Formula & Symmetry & Case & Theory & Nearest-neighbor distance of O at the dislocation core, charge state 0 [angstrom] & net atomic charge of O at the dislocation core from Löwdin population analysis, charge state 0 [e] & Distance of the lowest-energy site from the dislocation core centre, charge state 0 [angstrom] & Excess Voronoi volume of its most stable site in the clean dislocation core, for charge state 0 [%] \\
\hline
germanium & Fd-3m & undissociated screw dislocation with interstitial O at its core,, Burgers vector 1/2⟨110⟩, line along ⟨110⟩, core structure: glide set, reconstructed with a double period, one defect per 16.1 Å of line & r²SCAN & 1.82 & -0.73 & 0.3 & 3.5 \\